Calculated properties

Mo6MnFeAl4C4 [Cm, #8] / BEEF-vdW (remark: doubtful: it includes the strain energy of another functional's geometry) / energy of mixing ΔE_mix (reference states: Mo3MnAl2C2 and Mo3FeAl2C2, both in space group P3m1): 0.436 meV/atom